Calculated properties

The point defect V_N in beta-Si₃N₄ (charge -2, spin 1/2, on the N site with 3 Si at a mean 1.74 Å, about Cs symmetry, nucleus: Si with 3 N at 1.83 to 1.91 Å and 2 Si at 2.47 Å, with the most spin) was studied in HSE (remark: the isotropic part lacks core polarization), where its principal ²⁹Si hyperfine value (smallest in size) equals -517 MHz, its principal ²⁹Si hyperfine value (middle in size) equals -532 MHz and its principal ²⁹Si hyperfine value (largest in size) equals -575 MHz.

The point defect Mo_Si in Si-I (charge 0, spin 1, about Td symmetry, nucleus: Si with 4 Si at 2.35 to 2.36 Å, 3.89 Å from the atom with the most spin, mean of 12 alike) was studied in HSE (remark: the isotropic part lacks core polarization), where its principal ²⁹Si hyperfine value (smallest in size) equals -12.9 MHz, its principal ²⁹Si hyperfine value (middle in size) equals -13.0 MHz and its principal ²⁹Si hyperfine value (largest in size) equals -15.8 MHz.

The point defect Taᵢ in 4H-SiC (4H polytype, charge 0, spin 1/2, about C3v symmetry, nucleus: Si with 4 C at 1.86 to 2.00 Å and 1 Ta at 2.47 Å, 2.47 Å from the atom with the most spin, mean of 3 alike) was studied in HSE (remark: the isotropic part lacks core polarization), where its principal ²⁹Si hyperfine value (smallest in size) equals 3.88 MHz, its principal ²⁹Si hyperfine value (middle in size) equals 8.21 MHz and its principal ²⁹Si hyperfine value (largest in size) equals 8.49 MHz.

The point defect V_Si in sinoite (Si₂N₂O) (charge +1, spin 1/2, about C1 symmetry, nucleus: Si with 1 O at 1.62 Å and 3 N at 1.72 to 1.73 Å, 4.3 Å from the atom with the most spin) was studied in HSE (remark: the state is in doubt; the isotropic part lacks core polarization), where its principal ²⁹Si hyperfine value (smallest in size) equals 0.95 MHz, its principal ²⁹Si hyperfine value (middle in size) equals 1.31 MHz and its principal ²⁹Si hyperfine value (largest in size) equals 1.43 MHz.